Computed values

α-cristobalite SiO2(101) surface with 4.9 single silanol groups per nm², band of the Mg-O stretch of OH2 bonded to Mg (one mode per cell) at the reacting site before the step Mg-O-H* + HfCl4 → Mg-O-HfCl3* + HCl (earlier: MgCp2 binds at O-H and loses Cp as CpH, then H2O replaces the grafted group's Cp with OH, releasing CpH), simulation cell of 1.6 nm²
functional: r2SCAN+rVV10
remark: not checked against measurements; other bonds also changed, which the equation doesn't show; less sure, as it couples to atoms that were held
infrared intensity (per cell, field normal to the surface): 29 km/mol

bare MgO(100), band of the symmetric Si-C stretch of CH3 bonded to Si (mixed with the Si-C stretch of CH3 bonded to Mg and Si; one mode per cell) at the reacting site after the step SiMe3(NMe2) → SiMe3* + NMe2*, 1.4 nm² cell
functional: HSE06-D3(BJ)
remark: not checked against measurements; the product may have lower forms
infrared intensity (per cell, field normal to the surface): 0.7 km/mol

ruthenium (space group No. 194), under uniaxial tension along [2-1-13], all other stress components relaxed
functional: r2SCAN
remark: past the first instability in r2SCAN
transverse strain (perpendicular to the load and to [01-10], at 7.5% tensile strain): -2.3 %
transverse strain (perpendicular to the load and to [01-10], at 8.8% tensile strain): -2.8 %
transverse strain (perpendicular to the load and to [01-10], at 10% tensile strain): -3.4 %
transverse strain (perpendicular to the load and to [01-10], at 11.1% tensile strain): -4.0 %
transverse strain (perpendicular to the load and to [01-10], at 12.5% tensile strain): -4.8 %
transverse strain (perpendicular to the load and to [01-10], at 15% tensile strain): -6.8 %

splitting of Mo(C6H6)2* into Mo(C6H6)* and C6H6* on the (321) face of molybdenum with preadsorbed hydrogen at 10.8 × 10¹⁴ cm⁻², A = 1.67 nm²
functional: optB88-vdW//rev-vdW-DF2
remark: the same calculation in rev-vdW-DF2 missed its lab check on clean surfaces' barriers; an adsorbate's ring lies on the surface, and has nearly left its metal; no saddle, and the path may rise further
energy of the proposed path's top above the adsorbed reactant: 0.34 eV

monoclinic HfO2 (space group P21/c), Lu on Hf's site next to S on O's site, charge 0, spin 1/2, on the O site with 3 Hf at a mean 2.08 Å, about C1 symmetry, nucleus: Hf with 6 O at 2.05 to 2.23 Å and 1 S at 2.44 Å, 2.44 Å from the atom with the most spin
functional: DD-PBE0 on HSE06 geometries
remark: this charge is never the stable one
net spin on the atom (in its Voronoi cell): 0.011 electrons

Y2Si2O7 (amorphous), one Ar atom, at one cell's bottleneck, in a ring of 4 Y, 2 Si and 6 O atoms, centred 1.83 Å from the nearest atom of the undisturbed glass, closest contact Ar to O 2.56 Å
functional: PBE0-D3(BJ) on r2SCAN+rVV10 geometries
remark: not checked against measurements; a learned potential made the glass; bonds of the glass change; one of the path's saddles is unconfirmed, so the barrier may be too low
barrier to permeation (highest point of the easiest path through the glass, relative to the free gas): 3.84 eV
barrier to diffusion (highest point of the easiest path through the glass, relative to the lowest site): 3.22 eV

beta-Si3N4 (space group P63/m), Si on N's site next to interstitial H, on the N site with 3 Si neighbours at a mean 1.74 Å, net spin 0 μB at charge 0 and 1 μB at charge -1
functional: r2SCAN
remark: one charge is never the lowest (negative U); from an extrapolated curve; such values missed their lab check
relaxation energy (charge -1, from the geometry of charge 0): 1.08 eV

zircon-type hafnium silicate, Fe on the Hf site, charge 0, spin 3, about C1 symmetry, nucleus: O with 1 Si at 1.62 Å, 1 Hf at 2.10 Å and 1 Fe at 2.12 Å, 2.12 Å from the atom with the most spin, mean of 2 alike
functional: r2SCAN on HSE06 geometries
remark: the ground state is unsure; in a test radical the isotropic part was over 25% off the all-electron value
isotropic ¹⁷O hyperfine coupling a: -9.27 MHz
axial ¹⁷O hyperfine coupling b (A∥ = a + 2b): -3.18 MHz

wurtzite AlN (space group P63mc), B on Al's site next to a vacancy of N, charge +2, spin 1/2, about Cs symmetry, nucleus: Al with 4 N at 1.88 to 1.91 Å, 3.0 Å from the atom with the most spin, mean of 2 alike
functional: HSE06
remark: the isotropic part lacks core polarization
principal ²⁷Al hyperfine value (smallest in size): 10.5 MHz
principal ²⁷Al hyperfine value (middle in size): 10.6 MHz
principal ²⁷Al hyperfine value (largest in size): 13.1 MHz

vacuum-separated Hf0.5Zr0.5O2 (100) slab containing 6 cation planes and constructed from the non-centrosymmetric orthorhombic structure (space group Pca2_1), c as polar axis, alternating Hf and Zr planes, 1×2 cell, no passivation, 2 Sc for Hf with 1 O vacancy per cell of 51 Å², dopants in the sub-surface cation layer at the face lower in vacuum level before doping
functional: r2SCAN+rVV10
remark: not checked against measurements; the doped film is only metastable; the k-mesh can miss a band edge
ionisation energy (face with the higher vacuum level before doping): 7.59 eV
ionisation energy (face with the lower vacuum level before doping): 7.18 eV
electron affinity (face with the higher vacuum level before doping): 3.80 eV
electron affinity (face with the lower vacuum level before doping): 3.39 eV
calculated band gap (counting any surface states): 3.79 eV

a-SiOₓ (x = 1.5, Si44O66 model), reaction Si-O + NH3 → Si-NH2 + H-O of one molecule with one Si-O bond, lowest identified by screening such bonds
functional: rev-vdW-DF2 on r2SCAN+rVV10 geometries
remark: the same calculation in r2SCAN+rVV10 missed its lab check on reaction energies; the glass is a bond-switching model
reaction energy (from the free gas and the empty glass, negative if favourable): 0.03 eV

the reaction cyclo[C(CHCH)CH(O)CHCHCH]* + O* → cyclo[C(CHC)CH(O)CHCHCH]* + OH* on Rh(100)
functional: r2SCAN+rVV10//rev-vdW-DF2
remark: the same calculation in rev-vdW-DF2 missed its lab check
activation barrier from the separately adsorbed reactants: 0.90 eV

gallium phosphide, missing P atom adjacent to N on the P site, charge +1, C1 symmetry, local vibrational mode: the 2nd highest of 3
functional: r2SCAN
isotope shift of the harmonic wavenumber (¹⁵N in place of ¹⁴N at the defect's N): -14.0 cm-1

amorphous In-Ga-Zn-O (In:Ga:Zn = 2:3:1), O atom (bonded to 1 In, 1 Ga and 1 Zn; 3.68 Å from the defect) at interstitial H (charge +1; as a hydroxyl; nearest metals Ga at 2.5 Å, In at 2.7 Å, In at 2.9 Å, Zn at 3.1 Å and Ga at 3.1 Å)
functional: LAK on r2SCAN geometries
remark: such values missed their lab check; a learned potential made the glass
quadrupole coupling C_Q of ¹⁷O: 4.46 MHz

RuCp2 adsorbed on bare Re(0001), coverage 0.95 per nm², intact
functional: rev-vdW-DF2
remark: partly dissociated, with a bond stretched by over 18%; at best metastable, as a reacted form is lower in r2SCAN+rVV10
shortest bond from adsorbate Ru to surface Re: 2.57 Å

the reaction SiCl2CH3* → CH3* + SiCl2* on Si-terminated Mo5Si3(110)
functional: RPBE//rev-vdW-DF2
remark: not checked against measurements
reaction energy (each species adsorbed separately): -0.11 eV

indium gallium zinc oxide (space group No. 160), Sb on the Zn site, ordered model, q = +2, 1 unpaired electron(s), no phonon–free-carrier scattering, 1×10²⁰ cm⁻³ defects, direction-averaged
functional: HSE06 (partly with r2SCAN force constants) + T-matrix and Boltzmann transport
remark: the same calculation in r2SCAN missed its lab check on dopants that give free carriers; the defect's scattering is probably a little low; leaves out scattering by the defect's spin or reorientation; the real, disordered material conducts heat much less well; probably a little high, from the phonon mesh
reduction of the lattice thermal conductivity at 300 K: 49 %
added thermal resistivity at 300 K: 39 m K/kW

(110) surface of germanium with every outermost atom terminated by a single hydrogen atom, etch step (*Ge)(*GeH)Ge(OH)2 + HF(g) → (*Ge)GeF(OH)2 + *GeH2 (HF breaking the Ge-Ge chain bond; once the site has reacted with 1 H2O), in-plane cell area of 1.36 nm²
functional: r2SCAN+rVV10
length of the new Ge-F bond in the product: 1.80 Å
length of the new Ge-H bond in the product: 1.52 Å

non-crystalline Ga-Zn oxide of metal composition Ga:Zn = 2:1, Ga atom (with a share of the trapped electrons; neighbours O at 1.91, 1.93 and 1.94 Å; nearest metal Zn at 2.37 Å; 4.08 Å from the defect) at an O vacancy holding one H (charge -1; as H on metal; the missing O was bonded to 2 Ga and 2 Zn; nearest metals Ga at 1.6 Å, Ga at 2.1 Å, Zn at 2.4 Å, Zn at 3.3 Å and Zn at 3.4 Å)
functional: r2SCAN ΔSCF
remark: not checked against measurements; a learned potential made the glass; metals trap two of the electrons; includes a lasting rearrangement of the glass; without the cell's charged background, about 0.2 eV higher per unit of positive charge
core-level Ga 2p binding-energy shift (relative to its element's mean in the defect-free film): -1.02 eV

iridium (space group No. 225), free-standing (111) nanofilm (thickness 3.11 nm), 14 atomic layers thick, top surface covered by an ordered nitrogen overlayer at 7.8 atoms nm⁻², T = 300 K, current ∥ [10-1], from atomic-sphere projections
functional: r2SCAN
remark: the adsorbed layer is unstable against desorbing as molecules
share of the ballistic conductance (layer 6 from the top): 7.0 %
share of the ballistic conductance (layer 7 from the top): 6.9 %
share of the ballistic conductance (layer 8 from the top): 7.2 %
share of the ballistic conductance (layer 9 from the top): 7.1 %
share of the ballistic conductance (layer 10 from the top): 6.9 %
share of the ballistic conductance (layer 11 from the top): 7.0 %

reaction Cu(dmap)2* → Cu(dmap)* + dmap* on Al-terminated θ-CuAl2(001) precovered with 10.9 O per nm², 1.83 nm² cell, dmap: 1-dimethylamino-2-propoxide
functional: rev-vdW-DF2
remark: this method missed its lab check on clean surfaces' barriers; the surface itself rearranges; the layer rearranges into a higher form than its reference, and a lower one may exist; an adsorbed state may be short-lived; it may split as it lands; the layer has a lower arrangement that the search missed
activation barrier from the adsorbed reactant: 0.29 eV

pristine monoclinic ZrO2(-111), N atom (bonded to 2 C and Ti, and to Zr of the surface; one of 2 alike) of intact adsorbed Ti(NMe2)4, areal coverage of 0.75 per square nanometer
functional: r2SCAN+rVV10
bond length N-C: 1.46 Å
bond length N-Ti: 2.13 Å
bond length N-Zr (to the surface): 2.29 Å
height above the adsorbate-free surface's top heavy atom: 1.4 Å

amorphous In2O3, O atom (bonded to 4 In at 2.11 to 2.26 Å) (the lower in coupling of 2 such), defect-free, quenched sample 6
functional: LAK on r2SCAN geometries
remark: such values missed their lab check; a learned potential made the glass
quadrupole coupling C_Q of ¹⁷O: -1.65 MHz

silicon, F in an interstitial position adjacent to a substitutional S dopant, charge 0, C1 but nearly Cs symmetry, local vibrational mode: the only one, mainly a stretch of Si-F
functional: r2SCAN
remark: a nearby empty level may soften the modes too much
isotope shift of the harmonic wavenumber (³⁰Si in place of ²⁸Si at a Si 1.62 Å from the defect's F): -9.9 cm-1

4H-SiC (space group P63mc), Ge on Si's site next to a vacancy of C, in its lowest form at each charge
functional: DD-r2SCAN
remark: not checked against measurements
transition level above valence band (+1/0): 1.95 eV
pressure coefficient of the transition level's height above the valence band (+1/0): -3 meV/GPa
pressure coefficient of the transition level's depth below the conduction band (+1/0): 6 meV/GPa

bare α-Al2O3(0001), surface O atom (bonded to 3 Al, and to B of the adsorbate; level with the adsorbate-free surface's top heavy atom) beside intact adsorbed BH3, coverage 0.73 per nm²
functional: PBEsol ΔSCF on r2SCAN+rVV10 geometries
remark: its lab check passed, but had no case like this
core-level O 1s binding energy (from the vacuum level of the adsorbate-free surface, calibrated to one measured line): 536.96 eV
core-level O 1s binding-energy shift (relative to the substrate's own line): 1.50 eV

amorphous In-Ga-Zn oxide (In:Ga:Zn = 3:1:1), O atom (bonded to 3 In and 1 Zn; 3.14 Å from the defect) at an O vacancy (charge +2; the missing O was bonded to 2 In and 1 Ga; nearest metals Ga at 1.8 Å, In at 2.0 Å, In at 2.5 Å, In at 3.4 Å and Zn at 3.5 Å)
functional: HSE06 on r2SCAN geometries
remark: such values missed their lab check; a learned potential made the glass; includes a lasting rearrangement of the glass; the sign means little, as η is near 1
quadrupole coupling C_Q of ¹⁷O: -2.85 MHz

gaseous WH2Cl, name: chlorodihydridotungsten
functional: G0W0@ωB97X-D3(BJ)//ωB97X-D3(BJ)
remark: not checked against measurements
binding energy of occupied level 1 (counted from the highest, with levels of like energy grouped): 8.6 eV
binding energy of occupied level 2 (counted from the highest, with levels of like energy grouped): 8.9 eV
binding energy of occupied level 3 (counted from the highest, with levels of like energy grouped): 9.1 eV
binding energy of occupied level 4 (counted from the highest, with levels of like energy grouped): 11.4 eV
binding energy of occupied level 5 (counted from the highest, with levels of like energy grouped): 11.7 eV
binding energy of occupied level 6 (counted from the highest, with levels of like energy grouped): 12.2 eV